Simulation summary

formula	system	functional	volume [Å³/atom]
CuAu-ordered GaInSb<sub>2</sub>	-2.4% uniaxial strain along [100]	DFT (PBEsol)	31.2